Computed values

With HSE06 with r2SCAN's spin-orbit shift, we obtain for a bilayer with WS2 on top of ZrNI a calculated lower sheet's gap of 1.168 eV and a calculated upper sheet's gap of 2.044 eV. Calculations on NiSi2(001)/Si(001) interface with interstitial O (2D concentration of 0.84×10¹⁴ atoms per cm²) with r²SCAN (remark: an idealized interface; this method failed its lab check) yield a segregation energy (from the interior of Si) of -0.16 eV, a segregation energy (from the interior of NiSi2) of -1.83 eV and a shift of the electron barrier (doped less clean) of 0.04 eV. Calculations on the LaSi/Si(001) interface, with segregated Se with r²SCAN yield an interface energy of 0.24 J/m². With HSE06 with spin–orbit coupling, we obtain for Al0.375Ga0.625As/Zn0.375Mg0.625S on Ge(110) (remark: this method failed a lab check: barrier for electrons) an electron barrier from the first layer into the second of -0.069 eV. With r²SCAN, we obtain for an AlAu gate on a-HfO2 (remark: a learned potential made the glass; this method failed a lab check: effective work function on HfO₂) an effective work function of 3.586 eV. Calculations on a crystalline Mo gate on a-ZrO2, with 4.5 interfacial O atoms per nm² with r²SCAN (remark: a learned potential made the glass; this method failed its lab check) yield an effective work function of 4.212 eV. With r2SCAN+rVV10 with HSE06 band edges, we obtain for the cubic Ca(111)/wurtzite-stannite Cu2CdSiSe4(010) interface (remark: this method failed a lab check: a barrier's change between two metals on one substrate) an electron barrier of 0.50 eV and a hole barrier of 1.07 eV. With r2SCAN+rVV10, we obtain for Fm-3m MgSe(100) on I-42d CaGeN2(001) a work of separation of 1.23 J/m², a shortest distance across of 2.02 Å and an interface dipole of 0.33 eV. Calculations on the Sm/AlGaAs2(110) interface with r²SCAN yield an interface energy of -2.88 J/m². With r2SCAN+rVV10 with HSE06 band edges, we obtain for a sulvanite-type Cu3VSe4(110)/cubic CeO2(110) stack a valence offset (film less substrate) of 2.12 eV and a conduction offset (film less substrate) of 0.34 eV. With r2SCAN+rVV10, we obtain for P4/mbm YB4(100) on Pnma ZrGe(001) a work of separation of 2.98 J/m², a shortest distance across of 2.36 Å and a contact potential of -0.01 eV. With r2SCAN+rVV10, we obtain for CuZn(110) in contact with Si-terminated V3Si(111) a work of separation of 3.29 J/m², a work of adhesion (at most twice the metal's surface energy) of 3.23 J/m², a contact angle of 0 degrees and a spacing of 1.47 Å. Calculations on Nb(110) in contact with TiC(110) with r2SCAN+rVV10 yield a spacing of 1.23 Å. Calculations on the cubic TiN(100)/tetragonal MnF2(110) interface with r2SCAN+rVV10 with HSE06 band edges (remark: this method failed a lab check: a barrier's change between two metals on one substrate) yield an electron barrier of 1.89 eV and a hole barrier of 2.92 eV. With r2SCAN+rVV10 with HSE06 band edges, we obtain for the tetragonal Sn(110)/tetragonal PbTiO3(100) interface (remark: this method failed a lab check: a barrier's change between two metals on one substrate) an electron barrier of 0.94 eV and a hole barrier of 1.92 eV. Calculations on a bilayer with GeI2 on top of PtSe2 with r2SCAN+rVV10 with HSE06 band edges yield an electron barrier from the lower sheet into the upper of 0.484 eV. Calculations on the HfZn2/ZnO(000-1) interface with r²SCAN yield an interface energy of -1.74 J/m². Calculations on a cubic Ba3SnO(110)/monoclinic Pd5B2(100) stack with r2SCAN+rVV10 yield a work of separation of 1.69 J/m², a shortest distance across of 2.85 Å and a contact potential of -2.66 eV. Calculations on a cubic Fe(110)/monoclinic HfS3(001) stack with r2SCAN+rVV10 yield a shortest distance across of 2.27 Å and an interface dipole of 0.02 eV. Calculations on In0.8125Al0.1875As0.1875P0.8125/InP on InP(001) with HSE06 with spin–orbit coupling yield an electron barrier from the first layer into the second of -0.164 eV, a hole barrier from the first layer into the second of 0.029 eV, a calculated first layer's gap of 1.519 eV and a calculated second layer's gap of 1.384 eV. With r2SCAN+rVV10 with HSE06 band edges, we obtain for a bilayer with HfSSe on top of ZrS2 an electron barrier from the lower sheet into the upper of 0.203 eV. Calculations on the hexagonal MgB2(0001)/rhombohedral Al2O3(0001) interface with r2SCAN+rVV10 with HSE06 band edges (remark: this method failed a lab check: a barrier's change between two metals on one substrate) yield an electron barrier of 5.03 eV and a hole barrier of 3.17 eV. With r2SCAN+rVV10, we obtain for a hexagonal BaAgP(0001)/hexagonal MoSe2(0001) stack a work of separation of 0.63 J/m², a shortest distance across of 3.27 Å and an interface dipole of -2.40 eV. Calculations on a tetragonal CoPt(001)/cubic MgSe(100) stack with r2SCAN+rVV10 yield a shortest distance across of 2.71 Å and an interface dipole of 1.60 eV.